DFT results

Crystal & Case & Method & Remark & Areal density of contacts from the film's Al to the electrode's N [per nm²] & Shortest length of contacts from the film's Al to the electrode's N [Å] & Mean length of contacts from the film's Al to the electrode's N [Å] & Areal density of contacts from the film's Sc to the electrode's N [per nm²] & Shortest length of contacts from the film's Sc to the electrode's N [Å] & Mean length of contacts from the film's Sc to the electrode's N [Å] \\
\hline
capacitor at V = 0 (film: wurtzite Al0.86Sc0.14N (0001), both electrodes: VN (111) with N termination) & abrupt single-domain model, film of 8 cation layers, zigzag-chain ordering of the minority cation, NaCl-type VN coherently strained to the film, at the interface where P points from the film into the electrode & r²SCAN+rVV10 & not checked against measurements; an electrode reconstructed & 9.9 & 1.93 & 2.01 & 4.9 & 2.37 & 2.38 \\